DFT results

We ran DD-r2SCAN on the Zr–Li complex (Zr_{Si}–Li_{i}) in alpha-quartz silicon dioxide (ground-state structure at each charge state q) (remark: not checked against measurements) and found that its relaxation volume (charge +1, Fermi level at the valence band top) is 22.8 Å³, its relaxation volume (charge +1, Fermi level at the conduction band bottom) is 43.5 Å³, its slope of the formation energy with tensile biaxial strain in the (001) plane (charge +1, Fermi level at the valence band top) is -113 meV/%, its slope of the formation energy with tensile strain under uniaxial stress along [100] (charge +1, Fermi level at the valence band top, minimum over orientations) is -88 meV/% and its slope of the formation energy with tensile strain under uniaxial stress along [100] (charge +1, Fermi level at the valence band top, maximum over orientations) is 31 meV/%.